Computed values

PET-MAD-S 1.6+D3(BJ) (machine-learned potential) gives Be2Cd2Se3S [#8] a bulk modulus of 65 GPa.
HISS predicts that MnAl [P4/mmm] (at 15 GPa) (remark: doubtful) has an average volume per atom of 13.2 Å³/atom.